| Crystal | Symmetry | Functional | Remark | KNa2AsO4–KAu2AsO4 mixing energy (I-42m endmembers as reference) [meV atom⁻¹] |
|---|---|---|---|---|
| tetragonal KNaAuAsO4 | I-4 | DFT (PBEsol) | doubtful: the cell and its end members may not have kept one structure | 4.897 |